Simulation summary

## perovskite-type SrTiO3 in which calcium replaces 6 of the strontium atoms and zirconium replaces 6 of the titanium atoms in 8 formula units, 1 SQS cell, stress = 0
DFT-LDA results
remark: not checked against measurements; the perovskite cell's tilts and polarity may come from its cation order
energy relative to 0.25 perovskite SrTiO3 + 0.75 perovskite CaZrO3: 109.9 meV per formula unit